Computed values

Ge2 Hf3 (P4/mbm, tetragonal), element: Ge by PBEsol, harmonic => DFT-PBEsol per-axis ⟨u²⟩^(1/2) of Ge at T = 298 K 0.064 Å
Al1 Ge2 Ir2 (P-3m1, trigonal), element: Ge by PBEsol, harmonic => DFT-PBEsol per-axis ⟨u²⟩^(1/2) of Ge at T = 298 K 0.079 Å